First-principles data

According to PBE0-D3(BJ) on r²SCAN+rVV10 geometries, one Ar atom in amorphous SiOCN with 11 at.% H (Si<sub>40</sub>O<sub>40</sub>N<sub>18</sub>C<sub>10</sub>H<sub>14</sub> model) (in the ring of 11 Si, 2 C, 2 N and 7 O atoms forming one cell's bottleneck, centered 2.28 Å from the closest atom of the undeformed glass, with a closest contact of 2.42 Å between Ar and H) (remark: not checked against measurements; the glass is a bond-switching model) has an E<sub>a</sub> for permeation (highest transition state on the easiest route through the glass vs. the free gas) of 0.30 eV and an overall diffusion barrier along the optimal minimum-energy path (MEP) through the glass, referenced to the lowest-energy site of 0.55 eV.
According to r²SCAN on r²SCAN+rVV10 geometries, one N2 molecule in carbon-doped oxide (SiCOH) with one CH3 per Si (amorphous Si<sub>22</sub>C<sub>22</sub>O<sub>33</sub>H<sub>66</sub> model) (single-cell bottleneck, center-to-nearest-atom distance 1.54 Å in the pristine glass, closest approach 2.46 Å between N and H) (remark: not checked against measurements; the glass is a bond-switching model; the gas only turns or shifts at the saddle; the top is approximate, as no saddle converged) has an E<sub>a</sub> for permeation (highest transition state on the easiest route through the glass vs. the free gas) of 0.67 eV and an overall diffusion barrier along the optimal minimum-energy path (MEP) through the glass, referenced to the lowest-energy site of 0.63 eV.
According to PBE0-D3(BJ) on r²SCAN+rVV10 geometries, one H2O molecule in Si<sub>52</sub>N<sub>56</sub>H<sub>16</sub> supercell representing Si-rich amorphous SiN:H with 13 at% H (diffusion bottleneck in a single cell, Si8N6 ring, centred 1.73 Å from the closest atom of the pristine glass, closest contact H···H at 1.19 Å) (remark: not checked against measurements; the glass is a bond-switching model; for the intact gas, which may also react with the glass) has an E<sub>a</sub> for permeation (highest transition state on the easiest route through the glass vs. the free gas) of 4.18 eV and an overall diffusion barrier along the optimal minimum-energy path (MEP) through the glass, referenced to the lowest-energy site of 4.75 eV.
At the rev-vdW-DF2 on r²SCAN+rVV10 geometries level, one N2 molecule in amorphous Si<sub>36</sub>O<sub>75</sub>H<sub>6</sub> cell representing SiO<sub>2</sub> with one OH per six silicon atoms (at the diffusion-path bottleneck for a single cell, surrounding ring of 7 Si and 7 O, nearest atom of the undisturbed glass 2.06 Å from the centre, closest gas–glass pair N–H at 2.26 Å) (remark: not checked against measurements; the glass is a bond-switching model) shows an E<sub>a</sub> for permeation (highest transition state on the easiest route through the glass vs. the free gas) of 1.54 eV and an overall diffusion barrier along the optimal minimum-energy path (MEP) through the glass, referenced to the lowest-energy site of 1.82 eV.
According to r²SCAN+rVV10, one H2O molecule in glassy Si<sub>4</sub>O<sub>5</sub>N<sub>2</sub> (at one cell's bottleneck, in a ring of 9 Si, 2 N and 7 O atoms, centred 2.12 Å from the nearest atom of the undisturbed glass, closest contact O to Si 2.03 Å) (remark: not checked against measurements; a learned potential made the glass; for the intact gas, which may also react with the glass; a lower path may be missing; the top is approximate, as no saddle converged) has an E<sub>a</sub> for permeation (highest transition state on the easiest route through the glass vs. the free gas) of 0.06 eV, an overall diffusion barrier along the optimal minimum-energy path (MEP) through the glass, referenced to the lowest-energy site of 1.22 eV and a zero-point energy correction to the permeation barrier of 0.12 eV.
At the PBE0-D3(BJ) on r²SCAN+rVV10 geometries level, one N2 molecule in hydrogenated amorphous SiCN with 21 atomic percent hydrogen (simulated as Si<sub>46</sub>N<sub>32</sub>C<sub>26</sub>H<sub>28</sub>) (at the bottleneck of a single glass model, ring made of 8 Si, 4 C and 4 N, centered 1.53 Å from the nearest atom of the undeformed glass, closest gas–glass pair N–H at 1.92 Å) (remark: not checked against measurements; the glass is a bond-switching model; for the intact gas, which may also react with the glass) shows an E<sub>a</sub> for permeation (highest transition state on the easiest route through the glass vs. the free gas) of 1.54 eV and an overall diffusion barrier along the optimal minimum-energy path (MEP) through the glass, referenced to the lowest-energy site of 1.83 eV.
At the r²SCAN on r²SCAN+rVV10 geometries level, one Ar atom in BPSG with an atomic ratio B:P:Si = 3:2:14 (modeled as Si<sub>28</sub>B<sub>6</sub>P<sub>4</sub>O<sub>75</sub>) (at one cell's bottleneck, in a ring of 5 Si, 1 B, 1 P and 7 O atoms, centred 2.24 Å from the nearest atom of the undisturbed glass, closest contact Ar to B 2.65 Å) (remark: not checked against measurements; the glass is a bond-switching model) shows an E<sub>a</sub> for permeation (highest transition state on the easiest route through the glass vs. the free gas) of 1.10 eV and an overall diffusion barrier along the optimal minimum-energy path (MEP) through the glass, referenced to the lowest-energy site of 1.14 eV.
At the r²SCAN on r²SCAN+rVV10 geometries level, one H2 molecule in amorphous SiC:H with a hydrogen content of 42 at.% (simulation cell Si<sub>40</sub>C<sub>44</sub>H<sub>60</sub>) (diffusion bottleneck in a single cell, Si9C9 ring, centred 1.65 Å from the closest atom of the pristine glass, closest contact H···H at 1.85 Å) (remark: not checked against measurements; the glass is a bond-switching model) shows an E<sub>a</sub> for permeation (highest transition state on the easiest route through the glass vs. the free gas) of 0.88 eV and an overall diffusion barrier along the optimal minimum-energy path (MEP) through the glass, referenced to the lowest-energy site of 0.93 eV.
At the r²SCAN on r²SCAN+rVV10 geometries level, one Ar atom in F-doped silicon oxide (SiOF) with 7 at.% F (amorphous Si<sub>36</sub>F<sub>8</sub>O<sub>68</sub> model) (at the migration bottleneck of one glass model, inside a ring with 8 Si and 8 O members, centred 2.44 Å from the nearest atom before gas insertion, tightest contact 2.76 Å from guest Ar to host O) (remark: not checked against measurements; the glass is a bond-switching model) shows an E<sub>a</sub> for permeation (highest transition state on the easiest route through the glass vs. the free gas) of 0.67 eV and an overall diffusion barrier along the optimal minimum-energy path (MEP) through the glass, referenced to the lowest-energy site of 0.76 eV.
At the rev-vdW-DF2 on r²SCAN+rVV10 geometries level, one H2 molecule in hydrogen-free a-SiOC containing 9 at.% carbon (Si<sub>42</sub>C<sub>10</sub>O<sub>64</sub> cell) (remark: not checked against measurements; the glass is a bond-switching model) shows a 5-cell median of the bottleneck energy on the easiest permeation path through the glass, relative to the permeant in vacuum of 0.18 eV and an overall diffusion barrier along the optimal minimum-energy path (MEP) through the glass, referenced to the lowest-energy site (5-cell median) of 0.33 eV.
According to r²SCAN on r²SCAN+rVV10 geometries, one NH3 molecule in porous low-k organosilicate glass (SiCOH) with two methyl groups per three Si atoms (simulated as Si<sub>27</sub>C<sub>18</sub>O<sub>45</sub>H<sub>54</sub>) (remark: not checked against measurements; the glass is a bond-switching model; in some cells what the saddle joins is unconfirmed, or one of the path's saddles is unconfirmed, so the barrier may be too low, or a lower path may be missing, or the top is approximate, as no saddle converged) has a 5-cell median of the bottleneck energy on the easiest permeation path through the glass, relative to the permeant in vacuum of -0.12 eV and an overall diffusion barrier along the optimal minimum-energy path (MEP) through the glass, referenced to the lowest-energy site (5-cell median) of 0.17 eV.
According to PBE0-D3(BJ) on r²SCAN+rVV10 geometries, one CH4 molecule in glassy SiO<sub>2</sub> of low density (at the migration bottleneck of one glass model, inside a ring with 10 Si and 10 O members, centred 2.79 Å from the nearest atom before gas insertion, tightest contact 2.42 Å from guest H to host O) (remark: not checked against measurements; the glass is a bond-switching model) has an E<sub>a</sub> for permeation (highest transition state on the easiest route through the glass vs. the free gas) of -0.03 eV and an overall diffusion barrier along the optimal minimum-energy path (MEP) through the glass, referenced to the lowest-energy site of 0.29 eV.
According to rev-vdW-DF2 on r²SCAN+rVV10 geometries, one N2 molecule in hydrogen-containing amorphous carbon (36 at.% H, cell formula C<sub>96</sub>H<sub>54</sub>) (one simulation cell's bottleneck, ring of 26 C atoms, centered 1.4 Å from the closest atom of the pristine glass, closest contact N···H = 1.69 Å) (remark: not checked against measurements; the glass is a bond-switching model; for the intact gas, which may also react with the glass) has an E<sub>a</sub> for permeation (highest transition state on the easiest route through the glass vs. the free gas) of 2.32 eV and an overall diffusion barrier along the optimal minimum-energy path (MEP) through the glass, referenced to the lowest-energy site of 2.60 eV.
At the r²SCAN+rVV10 level, one H2 molecule in amorphous BN with sp² bonding (bottleneck site of one supercell, within a ring formed by 8 B and 8 N atoms, centred 2.03 Å from the closest atom of the undistorted network, shortest contact H···B = 2.16 Å) (remark: not checked against measurements; the glass is a bond-switching model; for the intact gas, which may also react with the glass) shows an E<sub>a</sub> for permeation (highest transition state on the easiest route through the glass vs. the free gas) of 0.50 eV, an overall diffusion barrier along the optimal minimum-energy path (MEP) through the glass, referenced to the lowest-energy site of 0.63 eV and a zero-point energy correction to the permeation barrier of 0.13 eV.
At the PBE0-D3(BJ) on r²SCAN+rVV10 geometries level, one CO molecule in a-SiN:H with 20 at.% H (Si<sub>44</sub>N<sub>62</sub>H<sub>26</sub> model) (remark: not checked against measurements; the glass is a bond-switching model; for the intact gas, which may also react with the glass; in some cells what the saddle joins is unconfirmed, or the gas reacts beyond the saddle) shows a 5-cell median of the bottleneck energy on the easiest permeation path through the glass, relative to the permeant in vacuum of 2.55 eV and an overall diffusion barrier along the optimal minimum-energy path (MEP) through the glass, referenced to the lowest-energy site (5-cell median) of 2.31 eV.
According to r²SCAN on r²SCAN+rVV10 geometries, one HCl molecule in PSG with a 1:8 P:Si atomic ratio (modeled as Si<sub>32</sub>P<sub>4</sub>O<sub>74</sub>) (at the migration bottleneck of one glass model, inside a ring with 8 Si and 8 O members, centred 1.66 Å from the nearest atom before gas insertion, tightest contact 1.91 Å from guest H to host O) (remark: not checked against measurements; the glass is a bond-switching model; for the intact gas, which may also react with the glass) has an E<sub>a</sub> for permeation (highest transition state on the easiest route through the glass vs. the free gas) of 1.67 eV and an overall diffusion barrier along the optimal minimum-energy path (MEP) through the glass, referenced to the lowest-energy site of 1.85 eV.
At the r²SCAN+rVV10 level, one HF molecule in hydrogenated amorphous silicon carbonitride (SiCN:H) with 39% H (modelled as Si36N22C28H54) (at one cell's bottleneck, centred 1.91 Å from the nearest atom of the undisturbed glass, closest contact H to H 1.88 Å) (remark: not checked against measurements; the glass is a bond-switching model; for the intact gas, which may also react with the glass) shows an E<sub>a</sub> for permeation (highest transition state on the easiest route through the glass vs. the free gas) of -0.19 eV, an overall diffusion barrier along the optimal minimum-energy path (MEP) through the glass, referenced to the lowest-energy site of 0.61 eV and a zero-point energy correction to the permeation barrier of 0.03 eV.
At the rev-vdW-DF2 on r²SCAN+rVV10 geometries level, one Kr atom in glassy Al<sub>2</sub>O<sub>3</sub> (at the migration bottleneck of one glass model, inside a ring with 5 Al and 5 O members, centred 1.22 Å from the nearest atom before gas insertion, tightest contact 2.44 Å from guest Kr to host O) (remark: not checked against measurements; a learned potential made the glass; bonds of the glass change) shows an E<sub>a</sub> for permeation (highest transition state on the easiest route through the glass vs. the free gas) of 5.53 eV and an overall diffusion barrier along the optimal minimum-energy path (MEP) through the glass, referenced to the lowest-energy site of 3.35 eV.
According to rev-vdW-DF2 on r²SCAN+rVV10 geometries, one He atom in glassy AlN (bottleneck site of one supercell, within a ring formed by 4 Al and 4 N atoms, centred 1.69 Å from the closest atom of the undistorted network, shortest contact He···Al = 1.82 Å) (remark: not checked against measurements; a learned potential made the glass) has an E<sub>a</sub> for permeation (highest transition state on the easiest route through the glass vs. the free gas) of 2.28 eV and an overall diffusion barrier along the optimal minimum-energy path (MEP) through the glass, referenced to the lowest-energy site of 1.65 eV.
At the rev-vdW-DF2 on r²SCAN+rVV10 geometries level, one triplet O2 molecule in organosilicate glass (SiCOH) with CH3/Si = 1/3 (Si<sub>30</sub>C<sub>10</sub>O<sub>55</sub>H<sub>30</sub> model) (single-cell bottleneck, center-to-nearest-atom distance 1.83 Å in the pristine glass, closest approach 2.46 Å between O and H) (remark: not checked against measurements; the glass is a bond-switching model; the search can miss sites where the gas takes an electron or reacts) shows an E<sub>a</sub> for permeation (highest transition state on the easiest route through the glass vs. the free gas) of 0.02 eV and an overall diffusion barrier along the optimal minimum-energy path (MEP) through the glass, referenced to the lowest-energy site of 0.20 eV.
At the PBE0-D3(BJ) on r²SCAN+rVV10 geometries level, one NH3 molecule in organosilicate glass (SiCOH) with CH2 as a quarter of its bridges (modelled as Si32C16O48H32) (remark: not checked against measurements; the glass is a bond-switching model; in some cells a lower path may be missing, or the top is approximate, as no saddle converged, or what the saddle joins is unconfirmed) shows a 5-cell median of the bottleneck energy on the easiest permeation path through the glass, relative to the permeant in vacuum of 0.29 eV and an overall diffusion barrier along the optimal minimum-energy path (MEP) through the glass, referenced to the lowest-energy site (5-cell median) of 0.78 eV.
At the rev-vdW-DF2 on r²SCAN+rVV10 geometries level, one H2O molecule in amorphous Si2N2O (at one cell's bottleneck, centred 1.94 Å from the nearest atom of the undisturbed glass, closest contact H to O 1.62 Å) (remark: not checked against measurements; a learned potential made the glass; for the intact gas, which may also react with the glass; the gas reacts beyond the saddle) shows an E<sub>a</sub> for permeation (highest transition state on the easiest route through the glass vs. the free gas) of 2.27 eV and an overall diffusion barrier along the optimal minimum-energy path (MEP) through the glass, referenced to the lowest-energy site of 2.84 eV.
According to r²SCAN on r²SCAN+rVV10 geometries, one Kr atom in glassy HfSiO<sub>4</sub> (at the bottleneck of one simulation cell, within a ring of 2 Hf, 5 Si and 7 O, centered 2.26 Å from the nearest atom of the unperturbed glass, shortest contact Kr···O 2.74 Å) (remark: not checked against measurements; a learned potential made the glass) has an E<sub>a</sub> for permeation (highest transition state on the easiest route through the glass vs. the free gas) of 2.20 eV and an overall diffusion barrier along the optimal minimum-energy path (MEP) through the glass, referenced to the lowest-energy site of 2.28 eV.
According to PBE0-D3(BJ) on r²SCAN+rVV10 geometries, one H2 molecule in amorphous SiOₓ with x = 1.75 (modelled as Si40O70) (at one cell's bottleneck, in a ring of 7 Si and 5 O atoms, centred 1.91 Å from the nearest atom of the undisturbed glass, closest contact H to O 2.19 Å) (remark: not checked against measurements; the glass is a bond-switching model) has an E<sub>a</sub> for permeation (highest transition state on the easiest route through the glass vs. the free gas) of 0.54 eV and an overall diffusion barrier along the optimal minimum-energy path (MEP) through the glass, referenced to the lowest-energy site of 0.70 eV.